DFT results

Crystal & Case & Theory & Remark & Franck–Condon level for the -2 → -1 charge change, measured up from the VBM of monolayer MoS$_{2}$ [eV] & E$_{rel}$ (q: -2 → -1, after the vertical transition) [eV] & Configuration coordinate displacement ΔQ for the -1/-2 transition [amu^½ Å] \\
\hline
near-interface oxygen interstitial in a-SiO$_{2}$/ML-MoS$_{2}$ & 0.1 Å into the monolayer MoS2 from interface 1, bonded to 1 S at charge 0, bonded to 1 S at charge -2 & HSE06+D3(BJ) & one site in one model; one charge is only metastable; includes a wider rearrangement of the stack; not converged with the cell's size; a charge may be bound only by the small cell; this method missed its lab check & 2.16 & 0.24 & 3.2 \\